Calculations on tetragonal Mg$_3$Pd$_2$In(110) surface (space group P4/mmm) (d$_{slab}$ = 8.7 Å) with DFT-PBEsol yield a surface energy of 1.1 J/m2.
With TM, we obtain for orthorhombic In$_2$AsSb(110) surface (space group Pmc2$_1$) (d$_{slab}$ = 15.4 Å) (remark: doubtful: it includes the strain energy of another functional's geometry) a surface energy of 0.4 J/m2.
Calculations on the (110) surface of HgZn2S3 (space group P21) (11.4 Å film) with PET-OMat-S (machine-learned potential) yield a surface energy of 0.2 J/m2.
Calculations on hexagonal Mn$_4$ZnGaC$_2$(11-20) surface (space group P-6m2) (d$_{slab}$ = 4.3 Å) with PET-OMat-S (machine-learned potential) yield a surface energy of 2.0 J/m2.
With DFT (LDA), we obtain for trigonal RbHgBiBr$_6$(11-20) surface (space group P312) (d$_{slab}$ = 14.6 Å) (remark: doubtful: it includes the strain energy of another functional's geometry) a surface energy of 0.2 J/m2.
With hybrid DFT (HSE06), we obtain for tetragonal CoPtCu$_2$(110) surface (space group P4mm) (d$_{slab}$ = 3.8 Å) (remark: doubtful: it includes the strain energy of another functional's geometry) a surface energy of 1.7 J/m2.
With optB88-vdW, we obtain for tetragonal Ta$_2$WSi$_2$(101) surface (space group P4/mbm) (d$_{slab}$ = 12.4 Å) (remark: doubtful: it includes the strain energy of another functional's geometry) a surface energy of 2.4 J/m2.
Calculations on monoclinic ScSbO$_4$(001) surface (space group P2$_1$/c) (d$_{slab}$ = 7.9 Å) with r2SCAN+D3(BJ) yield a surface energy of 1.8 J/m2.
Calculations on the (100) surface of Mg8In3 (space group C2/m) (4.8 Å film) with PET-OMat-S (machine-learned potential) yield a surface energy of 0.6 J/m2.
Calculations on the (110) facet of monoclinic lutetium digermanate (Lu$_2$Ge$_2$O$_7$) (space group C2/m) (d$_{slab}$ = 10.7 Å) with DFT-PBEsol yield a surface energy of 1.0 J/m2.
Calculations on cubic TiIrZnGa(110) surface (space group F-43m) (d$_{slab}$ = 10.8 Å) with r2SCAN+SOC (remark: doubtful: it includes the strain energy of another functional's geometry) yield a surface energy of 1.6 J/m2.
Calculations on hexagonal CaLaNi$_4$Ge$_2$(11-20) surface (space group P-6m2) (d$_{slab}$ = 6.1 Å) with DFT-PBEsol yield a surface energy of 1.4 J/m2.
Calculations on hexagonal MoCr$_2$(10-10) surface (space group P6$_3$/mmc) (d$_{slab}$ = 4.1 Å) with MACE-MPA-0 (machine-learned potential) yield a surface energy of 2.5 J/m2.
Calculations on tetragonal Mg$_4$CuO$_5$(110) surface (space group I4/mmm) (d$_{slab}$ = 6.3 Å) with DFT (r2SCAN) yield a surface energy of 1.0 J/m2.
Calculations on tetragonal Y$_2$ScCu$_3$(101) surface (space group P4/mmm) (d$_{slab}$ = 12.7 Å) with SevenNet-l3i5 (machine-learned potential) yield a surface energy of 1.1 J/m2.
Calculations on tetragonal Au$_2$CuIn(100) surface (space group I4/mmm) (d$_{slab}$ = 8.3 Å) with DFT (r2SCAN) yield a surface energy of 0.9 J/m2.
With hybrid DFT (HSE06), we obtain for the (10-10) facet of trigonal cesium hexachlorostannate(IV) (Cs$_2$SnCl$_6$) (space group P-3m1) (d$_{slab}$ = 6.2 Å) a surface energy of 0.1 J/m2.
Calculations on the (100) facet of tetragonal lanthanum cobalt phosphide oxide (LaCoPO) (space group P4/nmm) (d$_{slab}$ = 9.7 Å) with PET-OMat-S (machine-learned potential) yield a surface energy of 0.9 J/m2.
Calculations on the (001) surface of Sc2SiSe (space group Cmcm) (5.6 Å film) with PET-OMAD-S (machine-learned potential) yield a surface energy of 1.3 J/m2.
With optB88-vdW, we obtain for η-AuSn$_4$(001) surface (space group Ccce) (d$_{slab}$ = 9.8 Å) (remark: doubtful: it includes the strain energy of another functional's geometry) a surface energy of 0.5 J/m2.
With hybrid DFT (HSE06), we obtain for tetragonal ScZr$_4$N$_5$(110) surface (space group I4/m) (d$_{slab}$ = 20.3 Å) (remark: doubtful: it includes the strain energy of another functional's geometry) a surface energy of 2.3 J/m2.
Calculations on cubic Ta$_2$MoFe(110) surface (space group Fm-3m) (d$_{slab}$ = 8.8 Å) with EAM (force field) yield a surface energy of 2.2 J/m2.
With HISS, we obtain for monoclinic Mg$_2$CdZnO$_4$(010) surface (space group Cm) (d$_{slab}$ = 8.3 Å) (remark: doubtful: it includes the strain energy of another functional's geometry) a surface energy of 1.1 J/m2.
Calculations on monoclinic HfNb$_5$C$_4$(100) surface (space group C2/m) (d$_{slab}$ = 6.6 Å) with HSEsol (remark: doubtful: it includes the strain energy of another functional's geometry) yield a surface energy of 2.5 J/m2.
Calculations on trigonal La$_2$Pd$_6$Al(10-10) surface (space group P-3m1) (d$_{slab}$ = 19.8 Å) with DFT (r2SCAN) yield a surface energy of 1.3 J/m2.
With DFT (r2SCAN), we obtain for tetragonal VMo$_2$B$_2$(101) surface (space group P4/mbm) (d$_{slab}$ = 6.9 Å) a surface energy of 3.7 J/m2.
With hybrid DFT (HSE06), we obtain for the (100) surface of Cu3In (space group I4/mmm) (3.8 Å film) (remark: doubtful: it includes the strain energy of another functional's geometry) a surface energy of 1.1 J/m2.
Calculations on trigonal Rb$_2$NaRhBr$_6$(10-10) surface (space group P-3m1) (d$_{slab}$ = 12.7 Å) with vdW-DF-cx (remark: doubtful: it includes the strain energy of another functional's geometry) yield a surface energy of 0.2 J/m2.
Calculations on the (110) facet of cubic lead polonide (PbPo) (space group Fm-3m) (d$_{slab}$ = 9.3 Å) with DFT (r2SCAN) yield a surface energy of 0.2 J/m2.
Calculations on monoclinic Cs$_2$SrZn$_2$Se$_4$(010) surface (space group C2/m) (d$_{slab}$ = 4.2 Å) with WC (remark: doubtful: it includes the strain energy of another functional's geometry) yield a surface energy of 0.4 J/m2.
With DFT (r2SCAN), we obtain for hexagonal Ca$_3$AuSn$_3$Ge$_2$(10-10) surface (space group P-62m) (d$_{slab}$ = 6.5 Å) a surface energy of 0.6 J/m2.
With HISS, we obtain for rhombohedral Mn$_3$Fe$_2$Co$_2$(11-20) surface (space group R-3m) (d$_{slab}$ = 4.8 Å) (remark: doubtful: it includes the strain energy of another functional's geometry) a surface energy of 3.2 J/m2.